DFT results

Calculations on LaPt₂Mg₂ [P4/mmm, no. 123] with DFT-PBEsol yield a ρλ figure of merit for c-axis transport of 18.03 10⁻¹⁶ Ω m².

With DFT-r2SCAN, we obtain for Ti₄RhAg [P4/mmm, no. 123] a ρλ figure of merit for c-axis transport of 26.66 10⁻¹⁶ Ω m².

Calculations on HfZrVN₂ [R3m, no. 160] (on the lattice of HfZrNbN2) with DFT-PBEsol yield a ρλ figure of merit for c-axis transport of 8.995 10⁻¹⁶ Ω m².

Calculations on In₂AlP₃ [P3̄m1, no. 164] (-2% biaxial strain in the (0001) plane) with DFT-r2SCAN yield a ρλ figure of merit for c-axis transport of 14.48 10⁻¹⁶ Ω m², an energy difference ΔE with respect to the unstrained lattice of 7.866 meV atom⁻¹ and an average in-plane stress (σxx + σyy)/2 (tensile > 0) of -3.381 GPa.

Calculations on La2Cu2GeSi [P4mm] (on the lattice of La2Ru2GeSi) with DFT-r2SCAN yield a ρλ figure of merit for c-axis transport of 124.3 10⁻¹⁶ Ω m².

With DFT-r2SCAN, we obtain for AlSc3Ru2 [P4/mmm] (on the lattice of MgSc3Ru2) a ρλ figure of merit for c-axis transport of 13.32 10⁻¹⁶ Ω m².

Calculations on Sr₂ZnAgP₂ [P6̄m2, no. 187] with DFT-r2SCAN yield a ρλ figure of merit for c-axis transport of 80.36 10⁻¹⁶ Ω m².

Calculations on Ni₃Ga₂Al [P3̄m1, no. 164] with DFT-r2SCAN yield a ρλ figure of merit for c-axis transport of 7.520 10⁻¹⁶ Ω m².